First-principles data

hexagonal diamond Si [P6₃/mmc], +0.75% shear strain between [11-20] and [0001] / mBJ (remark: doubtful) / electron effective mass 0.30 m_0 [experiment: unstrained Si (phase not stated): electron mass = 0.19 m_e (light electrons (smaller of two masses))]
monoclinic C₄H₆ [C2/m], -0.75% biaxial strain in the (001) plane / rVV10 / electron effective mass 0.69 m_0
triclinic C₅₄H₅₈Si₂ [P1̄] / rVV10 (remark: doubtful) / electron effective mass 1.65 m_0
cubic Pb₃GeO₅ [P4̄3m] / AM05 / electron effective mass 0.22 m_0
monoclinic CsTlIn₂ICl₃ [Cm] / HISS / electron effective mass 0.78 m_0
ScAlBr6 [Fm-3m] / r²SCAN / electron effective mass 0.50 m_0
M'-YTaO₄ [P2/c], +2.4% shear strain between [010] and [001] / HSE06 / electron effective mass 1.65 m_0
hexagonal BaHSI [P6₃mc] / LDA / electron effective mass 0.70 m_0